Simulation summary

1. wurtzite GaN [P63mc], Ge replacing Ga: HSE06 + a hydrogenic model with r2SCAN's band mass (remark: the host's gap may be too narrow; this method missed its lab check) (+1/0) level relative to the valence band maximum 3.19 eV, (+1/0) level's depth below the conduction band minimum 0.03 eV; vs lab value: GaN (P63mc): defect level below the conduction band = 30 meV (for Ge, donor, Ga site, optical studies)
2. bare W(110), reaction Mo(PhEt)2 → C16H19Mo* + H* (by C-H scission; Mo(PhEt)2 = bis(ethylbenzene)molybdenum) at a full inhibitor layer of aniline (bound by aniline → C6H6N* + ½ H2; 2.0 per nm²), less one molecule per cell,, 1.48 nm² cell: optB88-vdW//r2SCAN+rVV10 (remark: not checked against measurements) ΔE‡ (from the adsorbed state) 0.46 eV
3. C2H4 adsorbed on the Ru (0001) facet: rev-vdW-DF2 vibrational zero-point energy change accompanying adsorption -0.01 eV, sum of net atomic Bader charges over the adsorbate -0.32 e, work function shift on adsorption at 1 adsorbate per 1.02 nm² -0.58 eV, harmonic ν_max of the adsorbate 3042 cm^-1
4. the gas-phase dissociation PCl4⁺ → PCl3⁺ + Cl: ωB97M-V//ωB97X-D3(BJ) (remark: not checked against measurements) 0 K dissociation energy 3.85 eV